First-principles data

* PbSnO2 (P4/nmm), sheet, 5 layers: r2SCAN+D3(BJ) (remark: doubtful) ionization potential 3.4 eV
* CuLiCl₂ (P3m1), (11-20) facet, 7.8 Å thick film: PBE ionization potential 5.3 eV
* ilmenite-type MgGeO₃, (0001) facet, 4.6 Å thick film: HSE06@PBE ionization potential 6.4 eV
* Mo₂Ta₂O₁₁ (R-3m), 2D slab, 2 layers thick: HSE06@PBE ionization potential 9.8 eV
* ordered Sb₂Se₁.₅S₁.₅, 2D slab: LDA (remark: doubtful) ionization potential 6.0 eV
* ordered InTe₀.₅Se₀.₅ (R3m), 2D slab, 1-layer: revPBE+D3 (remark: doubtful) ionization potential 5.7 eV
* ordered Ga₀.₄Al₀.₆As (Cm), (11-20) facet, 8.0 Å thick film: r²SCAN ionization potential 5.5 eV
* Bi₂Sb₂Se₃Te₃ (Cm), 2D slab, 2 layers thick: r2SCAN+D3(BJ) (remark: doubtful) ionization potential 5.6 eV